Calculated properties

compound; symmetry; system; method; remark; result
rutile germania; -; Sr substituting for Ge (Sr_Ge); HSE06; -; "shortest Sr–O bond length, q = 0 2.17 Å; Sr off-site displacement, q = 0 0.44 Å; shortest Sr–O bond length, q = -1 2.16 Å; Sr off-site displacement, q = -1 0.41 Å; shortest Sr–O bond length, q = -2 2.17 Å; Sr off-site displacement, q = -2 0.27 Å"
ZrSiO4 (zirconium silicate); I4_1/amd, No. 141; Sr substituting for Si (Sr_Si); HSE06; this charge state isn't settled; "shortest Sr–O bond length, q = 0 2.19 Å; Sr off-site displacement, q = 0 0.80 Å; shortest Sr–O bond length, q = -2 2.15 Å; Sr off-site displacement, q = -2 0.87 Å"